Computed values

compound  space group  method  crystal density [g cm⁻³]  mean nearest-neighbor separation [Å]  a [Å]  lattice constant c [Å]  mean bond length between the Ru site and its 13 nearest neighbours [Å]
Ru8GeSi7  R3  PBEsol  8.572  2.389  6.645  16.38  2.693